Simulation summary

C4H6Cl10Ge4 (P-1), -0.5% uniaxial strain along [010]
functional: rVV10
E(ε) − E(0): 0.006 meV atom⁻¹
uniaxial stress (tension positive): -0.046 GPa